Simulation summary

According to r²SCAN, interstitial H in amorphous In-Si-Zn oxide (In:Si:Zn = 3:1:2) (charge +1, as a hydroxyl whose O is bonded to Zn at 1.98 Å, In at 2.18 Å, In at 2.18 Å, with the next O 1.78 Å from H) (remark: a learned potential made the glass; this method's wavenumbers just missed their lab check) has an O-H stretching mode frequency (harmonic) of 3288 1/cm, a R_O-H of 0.986 angstrom and a QB(H) of 0.60 e.